First-principles data

## Ga$_3$P$_2$As in P3m1, -1.5% biaxial strain in the (0001) plane
DFT-PBEsol results
strain energy: 5.875 meV/atom
average in-plane stress (σ$_{xx}$ + σ$_{yy}$)/2 (tensile > 0): -2.927 GPa

## InAlN2 in Pmc21, -2.4% biaxial strain in the (010) plane, other dimensions held
r2SCAN-L results
strain energy: 19.46 meV/atom
average in-plane stress (σ$_{xx}$ + σ$_{yy}$)/2 (tensile > 0): -10.28 GPa

## SrBeSbH in P3m1, +1.5% uniaxial strain along [0001]
DFT (LDA) results
strain energy: 0.919 meV/atom
tension-positive uniaxial stress: 1.119 GPa

## ordered MgSe$_{0.5}$Te$_{0.5}$ in P3m1, -1% biaxial strain in the (0001) plane
CHGNet 0.3.0 (machine-learned potential) results
strain energy: 0.634 meV/atom
average in-plane stress (σ$_{xx}$ + σ$_{yy}$)/2 (tensile > 0): -0.348 GPa

## KGeO6I in P312, +2.4% uniaxial strain along [1-100], other dimensions held
r2SCAN+D3(BJ) results
strain energy: 5.289 meV/atom
tension-positive uniaxial stress: 4.814 GPa

## C54 titanium digermanide in Fddd, +0.5% biaxial strain in the (001) plane
PET-MAD-S 1.6 (machine-learned potential) results
strain energy: 0.317 meV/atom
average in-plane stress (σ$_{xx}$ + σ$_{yy}$)/2 (tensile > 0): 0.656 GPa

## ScHfZr$_3$ in Cm, +1.6% biaxial strain in the (001) plane
PET-OMat-S (machine-learned potential) results
strain energy: 4.216 meV/atom
average in-plane stress (σ$_{xx}$ + σ$_{yy}$)/2 (tensile > 0): 1.779 GPa

## delafossite ScCuO2 in R-3m, -2.4% uniaxial strain along [1-100], other dimensions held
DFT-PBEsol results
strain energy: 5.074 meV/atom
tension-positive uniaxial stress: -5.488 GPa

## VPbO$_2$ in R-3m, +3% uniaxial strain along [1-100]
hybrid DFT (HSE06) results
remark: doubtful
strain energy: -8.086 meV/atom

## Al$_3$AsSb$_2$ in I-4m2, +1.5% uniaxial strain along [001]
DFT (r2SCAN) results
strain energy: 1.256 meV/atom
tension-positive uniaxial stress: 1.003 GPa

## CaMg2H6 in P4/mmm, +2.4% biaxial strain in the (110) plane, other dimensions held
DFT-PBEsol results
strain energy: 4.735 meV/atom
average in-plane stress (σ$_{xx}$ + σ$_{yy}$)/2 (tensile > 0): 2.591 GPa

## SrSiO3 in Pm-3m, -2.4% uniaxial strain along [110], other dimensions held
DFT-PBEsol results
strain energy: 9.248 meV/atom
tension-positive uniaxial stress: -12.44 GPa

## Ti$_2$Pt$_2$GeSi in R3m, -2% biaxial strain in the (0001) plane
DFT (r2SCAN) results
strain energy: 14.46 meV/atom
average in-plane stress (σ$_{xx}$ + σ$_{yy}$)/2 (tensile > 0): -6.872 GPa

## GaAlB$_2$N$_4$ in Amm2, -2.25% biaxial strain in the (001) plane
optB86b-vdW results
strain energy: 13.39 meV/atom
average in-plane stress (σ$_{xx}$ + σ$_{yy}$)/2 (tensile > 0): -11.56 GPa

## half-Heusler YPdSb, -2.4% biaxial strain in the (001) plane
MS1 results
strain energy: 15.44 meV/atom
average in-plane stress (σ$_{xx}$ + σ$_{yy}$)/2 (tensile > 0): -4.508 GPa

## TiRhCuGa in F-43m, -2.4% biaxial strain in the (111) plane
PET-OMat-S (machine-learned potential) results
strain energy: 13.60 meV/atom
average in-plane stress (σ$_{xx}$ + σ$_{yy}$)/2 (tensile > 0): -6.497 GPa

## ordered Mg$_{0.2}$Cd$_{0.8}$O in I-4, -2.25% uniaxial strain along [001]
MACE-MPA-0 (machine-learned potential) results
strain energy: 0.764 meV/atom
tension-positive uniaxial stress: -0.653 GPa

## CaCrMnP$_2$ in I-4m2, +3% biaxial strain in the (100) plane
PET-OMat-S (machine-learned potential) results
strain energy: 8.599 meV/atom
average in-plane stress (σ$_{xx}$ + σ$_{yy}$)/2 (tensile > 0): 2.791 GPa

## zircon-type hafnium silicate, +1.5% shear strain between [110] and [001]
DFT-PBEsol results
strain energy: 0.845 meV/atom
shearing stress (τ): 1.682 GPa

## ordered Sc$_{0.75}$In$_{0.25}$N in Pm-3m, -1% uniaxial strain along [111]
DFT-PBEsol results
strain energy: 1.329 meV/atom
tension-positive uniaxial stress: -3.605 GPa

## ordered Mg$_{0.5}$Zn$_{0.5}$S in P-4m2, +2% biaxial strain in the (001) plane
OFR2 results
strain energy: 3.052 meV/atom
average in-plane stress (σ$_{xx}$ + σ$_{yy}$)/2 (tensile > 0): 1.379 GPa

## In$_4$NAs$_3$ in R3m, -1.6% biaxial strain in the (0001) plane
GFN1-xTB (tight binding) results
strain energy: 3.376 meV/atom
average in-plane stress (σ$_{xx}$ + σ$_{yy}$)/2 (tensile > 0): -1.274 GPa

## Li$_6$YLuAs$_4$ in C2/m, +1% biaxial strain in the (100) plane
PET-OMat-S (machine-learned potential) results
strain energy: 1.508 meV/atom
average in-plane stress (σ$_{xx}$ + σ$_{yy}$)/2 (tensile > 0): 1.369 GPa

## Rb$_2$Li$_2$TeSe in Imma, +1% uniaxial strain along [001]
DFT (r2SCAN) results
strain energy: 0.218 meV/atom
tension-positive uniaxial stress: 0.232 GPa

## α-titanium in P6$_3$/mmc, +0.5% uniaxial strain along [11-20]
GFN1-xTB (tight binding) results
strain energy: 0.363 meV/atom
tension-positive uniaxial stress: 0.820 GPa

## beta-beryllium oxide, -0.5% uniaxial strain along [001]
PET-MAD-S 1.6 (machine-learned potential) results
strain energy: 0.256 meV/atom
tension-positive uniaxial stress: -2.238 GPa

## alpha-arsenic telluride in C2/m, -1.5% uniaxial strain along [001]
rVV10 results
strain energy: 0.724 meV/atom
tension-positive uniaxial stress: -0.508 GPa

## KInC$_2$O$_6$ in R-3, +1.6% biaxial strain in the (0001) plane, other dimensions held
DFT (r2SCAN) results
strain energy: 3.472 meV/atom
average in-plane stress (σ$_{xx}$ + σ$_{yy}$)/2 (tensile > 0): 2.554 GPa

## alpha-tin monosulfide in Pnma, -3% biaxial strain in the (001) plane
DFT (r2SCAN) results
strain energy: 5.999 meV/atom
average in-plane stress (σ$_{xx}$ + σ$_{yy}$)/2 (tensile > 0): -1.303 GPa

## B$_3$NP$_2$ in Imm2, +1.5% uniaxial strain along [010]
GFN1-xTB (tight binding) results
strain energy: 3.030 meV/atom
tension-positive uniaxial stress: 6.548 GPa

## In5As4Sb in I-4, +1.2% shear strain between [001] and [110]
DFT (r2SCAN) results
strain energy: 0.462 meV/atom
shearing stress (τ): 0.416 GPa

## B1 lead selenide, -0.5% biaxial strain in the (110) plane
r2SCAN+rVV10 results
strain energy: 0.471 meV/atom
average in-plane stress (σ$_{xx}$ + σ$_{yy}$)/2 (tensile > 0): -0.523 GPa